DFT results

Crystal & Space group & Theory & Remark & Result \\
\hline
tetragonal GeSi6C & P-42m & DFT-PBEsol & - & DOS within ~0.2 eV of EF 0.064 states/eV per atom \\
rhombohedral Pb3Si5 & R3m & DFT-r2SCAN & without LO-TO splitting & highest optical phonon frequency at Γ 445 cm^-1 \\